Q: What does DFT (r2SCAN) give for MoB$_2$ (No. 194)?
A: The ΔE$_f$ is -0.35 eV/atom.
In the lab, MoB2 (phase not stated) shows a formation enthalpy of -23 kcal/mol (298 K).

Task: estimate the r²SCAN+rVV10 result for ScZrCoNi$_2$ZnSb$_3$ (No. 156).
Answer: ΔE$_f$ -0.62 eV/atom

Q: What does DFT (r2SCAN) give for CaRuGe$_3$ (No. 223)?
A: The ΔE$_f$ is -0.44 eV/atom.

Task: estimate the DFT (r2SCAN) result for Na$_4$PbMgIn$_2$Se$_2$S$_6$ (No. 10).
Answer: ΔE$_f$ -1.05 eV/atom

Task: estimate the DFT (r2SCAN) result for Ta$_7$Mo$_5$Os$_4$ (No. 215).
Answer: ΔE$_f$ -0.38 eV/atom

Q: What does DFT (r2SCAN) give for CaTi$_4$SiN$_3$ (No. 63)?
A: The ΔE$_f$ is -1.49 eV/atom.

Task: estimate the DFT (r2SCAN) result for ScTi$_3$S$_6$ (No. 2).
Answer: ΔE$_f$ -1.75 eV/atom

Task: estimate the DFT (r2SCAN) result for CaMg$_3$Ni$_2$H$_8$ (No. 15).
Answer: ΔE$_f$ -0.35 eV/atom

Task: estimate the DFT (r2SCAN) result for HfCoAs (No. 62).
Answer: ΔE$_f$ -0.77 eV/atom

Q: What does hybrid DFT (HSE06) give for Ba$_3$ScNb$_3$O$_{12}$ (No. 166)?
A: The ΔE$_f$ is -3.06 eV/atom.

Task: estimate the DFT (r2SCAN) result for NaZr$_2$NS$_2$ (No. 164).
Answer: ΔE$_f$ -1.80 eV/atom

Task: estimate the DFT (PBEsol) result for Nb$_5$H$_4$S$_2$ (No. 139).
Answer: ΔE$_f$ -0.52 eV/atom

Task: estimate the r²SCAN+rVV10 result for CsTi18B18O6N6 (P-62m).
Answer: ΔE$_f$ -1.75 eV/atom

Q: What does r²SCANh give for Mg$_{23}$ON$_{15}$H (No. 1)?
A: The ΔE$_f$ is -0.95 eV/atom.

Task: estimate the DFT (r2SCAN) result for Ca5Ge2Po2 (Cmce).
Answer: ΔE$_f$ -1.16 eV/atom

Q: What does DFT (r2SCAN) give for AlIr$_2$O$_6$ (No. 65)?
A: The ΔE$_f$ is -1.53 eV/atom.